Calculated properties

We ran r²SCAN on Zr3Mn2Ni (space group P4/mmm) and found that its nearest neighbours (Zr–Ni) is 2.77 Å and its nearest neighbours (Zr–Mn) is 2.93 Å.
When Mg14ZnMnO16 (space group P4/mmm) is calculated with r²SCAN+U, the nearest neighbours (Mg–O) is 2.05 Å, the nearest neighbours (Mn–O) is 2.11 Å and the nearest neighbours (Zn–O) is 2.11 Å.
We ran r²SCAN on TiTaRh (space group C2/m) and found that its nearest neighbours (Ti–Rh) is 2.70 Å and its nearest neighbours (Ta–Rh) is 2.72 Å.
When SrCa4Pd2 (space group P21/m) is calculated with r²SCAN, the nearest neighbours (Ca–Pd) is 2.90 Å and the nearest neighbours (Sr–Pd) is 3.11 Å.
We ran r²SCAN on Pd4Si (space group Cmmm) and found that its nearest neighbours (Pd–Si) is 2.40 Å.
We ran r²SCAN on BaSr4H10 (space group R-3m) and found that its nearest neighbours (Sr–H) is 2.53 Å and its nearest neighbours (Ba–H) is 2.64 Å.
When Ag3SbSe4 (space group I-42m) is calculated with r²SCAN+rVV10, the nearest neighbours (Sb–Se) is 2.53 Å and the nearest neighbours (Ag–Se) is 2.61 Å.
We ran r²SCAN on La4Rh7P6 (space group Im-3m) and found that its nearest neighbours (Rh–P) is 2.52 Å and its nearest neighbours (La–Rh) is 2.99 Å.
When Ti6CoIn2 (space group P-62m) is calculated with r²SCAN, the nearest neighbours (Ti–Co) is 2.41 Å and the nearest neighbours (Ti–In) is 2.87 Å.
When Na2Ag3Br8 (space group C2/m) is calculated with r²SCAN+rVV10, the nearest neighbours (Ag–Br) is 2.55 Å and the nearest neighbours (Na–Br) is 2.94 Å.
We ran r²SCAN on Y2RuZn (space group P4/mmm) and found that its nearest neighbours (Y–Ru) is 2.95 Å and its nearest neighbours (Y–Zn) is 3.09 Å.
When Cs2Au2SeS (space group Amm2) is calculated with r²SCAN+rVV10, the nearest neighbours (Au–S) is 2.32 Å, the nearest neighbours (Au–Se) is 2.43 Å, the nearest neighbours (Cs–S) is 3.56 Å and the nearest neighbours (Cs–Se) is 3.56 Å.
When KGdCu2F8 (space group I422) is calculated with r²SCAN, the nearest neighbours (Cu–F) is 1.89 Å, the nearest neighbours (Gd–F) is 2.32 Å and the nearest neighbours (K–F) is 2.62 Å.
We ran r²SCAN on Sr7ZrN6 (space group Pbcn) and found that its nearest neighbours (Zr–N) is 2.07 Å and its nearest neighbours (Sr–N) is 2.50 Å.
We ran r²SCAN on MnCu7 (space group Fm-3m) and found that its nearest neighbours (Cu–Cu) is 2.56 Å and its nearest neighbours (Mn–Cu) is 2.56 Å.
When CdAlSbPo (space group R3m) is calculated with r²SCAN+rVV10, the nearest neighbours (Al–Sb) is 2.71 Å, the nearest neighbours (Al–Po) is 2.74 Å and the nearest neighbours (Cd–Sb) is 2.77 Å.